DFT results

crystal & space group & case & theory & shear modulus [GPa] & Young's modulus [GPa] \\
\hline
Nb$_2$Co & No. 140 & - & DFT-r2SCAN & 66 & 179 \\
MgGeAsP & I212121 & - & r2SCAN+rVV10 & 32 & 82 \\
AlZr$_4$N$_3$ & No. 194 & - & DFT-r2SCAN & 123 & 303 \\
MAX-phase Mo$_2$GaC & - & - & DFT-PBEsol & 105 & 269 \\
Ce$_2$Ru$_2$In & No. 65 & - & DFT-r2SCAN & 30 & 82 \\
Mn$_5$Ge & No. 65 & no spin & DFT-r2SCAN & 47.6 & 135 \\
Ti2C & Fd-3m & - & DFT-r2SCAN & 80 & 203 \\
Mn$_3$SiC & No. 166 & - & DFT-r2SCAN & 70 & 169 \\
Co$_{21}$Sn$_2$B$_6$ & No. 225 & - & DFT-PBEsol & 106 & 278 \\
AgPSe$_3$ & No. 12 & - & DFT-r2SCAN & 7 & 18 \\
D019 Fe$_3$Ge & No. 194 & - & DFT-r2SCAN & 55.7 & 147 \\
beta-V$_3$S & - & - & DFT-r2SCAN & 101 & 263 \\
Ti$_3$ON$_3$ & No. 217 & - & DFT-r2SCAN & 125 & 304 \\
MnCoSi$_2$ & No. 4 & - & DFT-PBEsol & 134 & 337 \\
ordered WTe$_{0.5}$Se$_{1.5}$ & No. 156 & - & r2SCAN+rVV10 & 37 & 89 \\
Fe8O9 & P-1 & - & r2SCAN+U & 68 & 178 \\
dicobalt phosphide & No. 174 & - & DFT-r2SCAN & 101 & 264 \\
In$_2$SnBi$_2$ & No. 12 & - & r2SCAN+rVV10 & 8 & 22 \\
delta-Ni$_3$Sb & - & - & DFT-PBEsol & 60 & 163 \\
Ti$_3$Tc$_2$Sn & No. 123 & - & DFT-r2SCAN & 78 & 203 \\
BaNiSn$_3$ & No. 107 & - & DFT-PBEsol & 36 & 90 \\
KFeAlH$_6$ & No. 149 & - & DFT-r2SCAN & 25 & 64 \\
TiIrO4 & Cmmm & - & DFT-r2SCAN & 105 & 279 \\
NbNi12Sb3 & P4/mmm & - & DFT-r2SCAN & 78 & 205 \\